Computed values

PBEsol run on Mo Σ5 (001) twist GB (bcc) with Ti, one solute atom per 0.99 nm² (remark: the same calculation in r2SCAN missed its lab check) finished: segregation energy from a substitutional site in bulk Mo (negative if bound) (most stable site) = 0.18 eV